Simulation summary

We ran HSE06 on trigonal TiCuB [P-3m1] (remark: doubtful: it includes the strain energy of another functional's geometry) and found that its formation energy is -0.5 eV per atom.
When tetragonal Zr2PdAl2 [P4/mbm] is calculated with r2SCAN+rVV10 (remark: doubtful: it includes the strain energy of another functional's geometry), the formation energy is -0.7 eV per atom.
When monoclinic Ca2ICl3 [Cm] is calculated with r²SCAN (remark: doubtful: it includes the strain energy of another functional's geometry), the formation energy is -2.5 eV per atom.
When tetragonal Pd2AgGa [P4/mmm] is calculated with LDA, the formation energy is -0.5 eV per atom.
We ran PBEsol on rhombohedral La2Ru3Pt [R-3m] and found that its formation energy is -0.4 eV per atom.
We ran PET-OMat-S (machine-learned potential) on rhombohedral Cd4Zn3S7 [R3m] and found that its formation energy is -0.7 eV per atom.
When KMgRhCl6 [P312] is calculated with LDA (remark: doubtful: it includes the strain energy of another functional's geometry), the formation energy is -1.5 eV per atom.
When cubic Ag8BC3 [Pm-3m] is calculated with HSE06 (remark: doubtful: it includes the strain energy of another functional's geometry), the formation energy is 1.5 eV per atom.